First-principles data

1. 3C-silicon carbide in F-43m, silicon-site aluminum, charge state -1, free-carrier scattering neglected: r2SCAN + T-matrix and Boltzmann transport (remark: this method missed its lab check on dopants that give free carriers; the defect's scattering is probably a little low) lattice thermal conductivity at 300 K for a defect concentration of 1 × 10¹⁷ cm⁻³ 505 W/m·K, lattice thermal conductivity at 300 K for a defect concentration of 1 × 10¹⁸ cm⁻³ 504 W/m·K, phonon contribution to the thermal conductivity at 300 K with 1 × 10¹⁹ defects per cm³ 496 W/m·K, κph (T = 300 K, N_def = 1 × 10²⁰ cm⁻³) 440 W/m·K, lattice thermal conductivity (LTC) with 1 × 10^21 defects/cm^3 at T = 300 K 296 W/m·K
2. bare ruthenium(0001), reaction [C2F3O2]* + Hf(NMe2)4 → NMe2* + [C2F3O2]Hf(NMe2)3* (Hf(NMe2)4 = tetrakis(dimethylamido)hafnium) at a full inhibitor layer of CF3COOH (bound by CF3COOH → C2O2F3* + ½ H2; 6.3 per nm²), 1.57 nm² periodic slab model: rev-vdW-DF2//r2SCAN+rVV10 (remark: not checked against measurements; from a constrained structure, not a true saddle; its electronic state is in doubt) ETS relative to the separated reactants 5.76 eV